Simulation summary

At the HSE06 hybrid DFT level, a substitutional N impurity at the Se site (N(Se)) in Ge4SeS3 [P-1] (ordered alloy) (remark: this charge state isn't settled) shows a r_min(N–Ge), charge state q = +1 of 1.88 angstrom, a magnitude of the N displacement from its lattice site for defect charge +1 of 0.74 angstrom, a r_min(N–Ge), charge state q = -1 of 1.91 angstrom and a magnitude of the N displacement from its lattice site for defect charge -1 of 0.51 angstrom.